Computed values

Q: What does r²SCAN give for a Ga atom (bonded to 5 O; 3.87 Å from the defect) at interstitial H (charge -1; as H on metal; nearest metals Ga at 1.5 Å, Ga at 2.5 Å, In at 2.5 Å, Ga at 3.0 Å and Ga at 3.2 Å) in amorphous oxide of In and Ga in the atomic ratio 1:5 (remark: not checked against measurements; a learned potential made the glass; usually not the lowest form at this charge; includes a lasting rearrangement of the glass; without the cell's charged background, about 0.2 eV higher per unit of positive charge; with the core hole its sign may differ)?
A: The initial-state Ga 1s binding-energy shift (relative to its element's mean in the defect-free film) is 0.06 eV and the initial-state Ga 1s binding-energy shift (relative to the same atom without the defect) is 0.20 eV.

Q: What does r²SCAN give for a Ga atom (bonded to 4 O; 2.54 Å from the defect) at interstitial H (charge +1; as a hydroxyl; nearest metals In at 2.5 Å, Ga at 2.5 Å, In at 2.6 Å, Ga at 3.0 Å and Ga at 3.0 Å) in amorphous oxide with a metal composition of In:Ga:Zn = 1:2:1 (remark: not checked against measurements; a learned potential made the glass; includes a lasting rearrangement of the glass; without the cell's charged background, about 0.2 eV higher per unit of positive charge; with the core hole its sign may differ)?
A: The initial-state Ga 1s binding-energy shift (relative to its element's mean in the defect-free film) is 0.25 eV and the initial-state Ga 1s binding-energy shift (relative to the same atom without the defect) is 0.09 eV.

Q: What does r²SCAN give for a Ga atom (bonded to 4 O; 3.33 Å from the defect) at an O vacancy (charge +2; the missing O was bonded to 1 In, 1 Ga and 1 Zn; nearest metals Zn at 1.9 Å, In at 2.2 Å, Ga at 2.5 Å, Ga at 3.2 Å and Ga at 3.3 Å) in underdense amorphous InGaZnO4 of density 4.75 g/cm³ (remark: not checked against measurements; a learned potential made the glass; without the cell's charged background, about 0.2 eV higher per unit of positive charge; with the core hole its sign may differ)?
A: The initial-state Ga 1s binding-energy shift (relative to its element's mean in the defect-free film) is 0.30 eV and the initial-state Ga 1s binding-energy shift (relative to the same atom without the defect) is 0.32 eV.

Task: estimate the r²SCAN result for a Ga atom (bonded to 4 O; to 5 O without the defect; 2.23 Å from the defect) at interstitial H (charge +1; as a hydroxyl; nearest metals Ga at 2.2 Å, Ga at 2.3 Å, Ga at 2.6 Å, Ga at 2.9 Å and Ga at 2.9 Å) in amorphous form of Ga2O3 (remark: not checked against measurements; a learned potential made the glass; includes a lasting rearrangement of the glass; without the cell's charged background, about 0.2 eV higher per unit of positive charge; with the core hole its sign may differ).
Answer: initial-state Ga 1s binding-energy shift (relative to its element's mean in the defect-free film) 0.22 eV and initial-state Ga 1s binding-energy shift (relative to the same atom without the defect) 0.12 eV

Task: estimate the r²SCAN result for a Ga atom (neighbours O at 1.84, 1.85 and 1.89 Å; H at 1.59 Å; nearest metal In at 2.99 Å; 1.59 Å from the defect) at an O vacancy holding one H (charge +1; as H on metal; the missing O was bonded to 3 In and 1 Ga; nearest metals Ga at 1.8 Å, In at 2.3 Å, In at 2.4 Å, In at 2.8 Å and In at 3.7 Å) in amorphous oxide of In and Ga in the atomic ratio 3:1 (remark: not checked against measurements; a learned potential made the glass; without the cell's charged background, about 0.2 eV higher per unit of positive charge; with the core hole its sign may differ).
Answer: initial-state Ga 1s binding-energy shift (relative to its element's mean in the defect-free film) 0.45 eV and initial-state Ga 1s binding-energy shift (relative to the same atom without the defect) 0.17 eV

Task: estimate the r²SCAN result for a Ga atom (bonded to 5 O; 2.33 Å from the defect) at interstitial H (charge +1; as a hydroxyl; nearest metals Ga at 2.3 Å, Zn at 2.4 Å, Ga at 2.8 Å, In at 3.1 Å and Zn at 3.2 Å) in amorphous oxide with a metal composition of In:Ga:Zn = 4:2:3 (remark: not checked against measurements; a learned potential made the glass; without the cell's charged background, about 0.2 eV higher per unit of positive charge; with the core hole its sign may differ).
Answer: initial-state Ga 1s binding-energy shift (relative to its element's mean in the defect-free film) 0.26 eV and initial-state Ga 1s binding-energy shift (relative to the same atom without the defect) -0.02 eV

Q: What does r²SCAN give for a Ga atom (with a share of the trapped electrons; neighbours O at 1.84, 1.93 and 1.95 Å; nearest metal Zn at 2.34 Å; 1.53 Å from the defect) at an O vacancy (charge 0; the missing O was bonded to 1 Ga and 2 Zn; nearest metals Ga at 1.5 Å, Zn at 1.6 Å, Zn at 2.6 Å, Ga at 2.9 Å and Zn at 3.7 Å) in amorphous oxide with a metal composition of In:Ga:Zn = 1:3:6 (remark: not checked against measurements; a learned potential made the glass; includes a lasting rearrangement of the glass; with the core hole its sign may differ)?
A: The initial-state Ga 1s binding-energy shift (relative to its element's mean in the defect-free film) is -0.54 eV and the initial-state Ga 1s binding-energy shift (relative to the same atom without the defect) is -0.38 eV.

Task: estimate the r²SCAN result for a Ga atom (bonded to 4 O; 3.70 Å from the defect) at interstitial H (charge -1; as H on metal; nearest metals Ga at 1.7 Å, In at 2.0 Å, Ga at 2.7 Å, In at 3.3 Å and In at 3.3 Å) in amorphous oxide of In and Ga in the atomic ratio 1:1 (remark: not checked against measurements; a learned potential made the glass; usually not the lowest form at this charge; without the cell's charged background, about 0.2 eV higher per unit of positive charge; with the core hole its sign may differ).
Answer: initial-state Ga 1s binding-energy shift (relative to its element's mean in the defect-free film) 0.11 eV and initial-state Ga 1s binding-energy shift (relative to the same atom without the defect) -0.01 eV